{"compound": "β-Si3N4(0001) with 6.0 NH2 and 6.0 NH per nm²", "system": "reaction N-WF3(NH2)2* + NH3 → N-WF2(NH2)3* + HF (co-reactant's ligand exchange; following N-H* + WF6 → N-WF5* + HF and then N-WF5* + NH3 → N-WF4(NH2)* + HF and then N-WF4(NH2)* + NH3 → N-WF3(NH2)2* + HF; the grafted W is bonded to one N of the surface; one surface proton has also moved), 1.50 nm² cell", "method": "transition-state theory on HSE06-D3(BJ)//r2SCAN+rVV10", "remark": "r2SCAN+rVV10 missed its lab check on barriers; a higher saddle may lie on the way; other bonds change too; the products lie above the transition state; this method's largest rise lies between other states", "log10 of the rate constant (s⁻¹) for reaction from the adsorbed state at 100 °C": 6.0, "log10 of the rate constant (s⁻¹) for reaction from the adsorbed state at 200 °C": 7.9, "log10 of the rate constant (s⁻¹) for reaction from the adsorbed state at 300 °C": 9.1, "log10 of the rate constant (s⁻¹) for reaction from the adsorbed state at 400 °C": 10.0}
{"compound": "hydroxylated monoclinic HfO2(-111) with 2.3 singly coordinated (terminal) OH, 2.3 bridging OH and 2.3 H2O per nm²", "system": "reaction O-H* + AlMe2(OiPr) → O-AlMe(OiPr)* + CH4 (first ligand exchange), 1.31 nm² cell", "method": "transition-state theory on RPBE//r2SCAN+rVV10", "remark": "r2SCAN+rVV10 missed its lab check on barriers; other bonds change too", "log10 of the rate constant in s⁻¹ from the adsorbed state at 100 °C": 3.7, "log10 of the rate constant in s⁻¹ from the adsorbed state at 200 °C": 5.6, "log10 of the rate constant in s⁻¹ from the adsorbed state at 300 °C": 6.8, "log10 of the rate constant in s⁻¹ from the adsorbed state at 400 °C": 7.6}